Simulation summary

Q: What does LAK on r2SCAN geometries give for an O atom (neighbours Ga at 1.89 Å (which has 4 O), In at 2.03 Å (4 O), Zn at 2.09 Å (4 O); 2.01 Å from the defect) at an O vacancy (charge 0; the missing O was bonded to 1 In, 2 Ga and 1 Zn; nearest metals Zn at 1.7 Å, Ga at 1.8 Å, Ga at 1.9 Å, In at 2.5 Å and Zn at 3.7 Å) in amorphous InGaZnO4 of low density (5.24 g/cm³) (remark: such values missed their lab check; a learned potential made the glass; the sign means little, as η is near 1)?
A: The quadrupole coupling C_Q of ¹⁷O is 4.77 MHz and the field-gradient asymmetry η is 0.96.